| formula | space group | theory | DOS(EF) [per eV per atom] |
|---|---|---|---|
| La3Ni6Ga2 intermetallic | Im-3m, cubic | r2SCAN meta-GGA | 0.64 |
| CrAu8Zn2 intermetallic | C2/m, monoclinic | r2SCAN meta-GGA | 0.30 |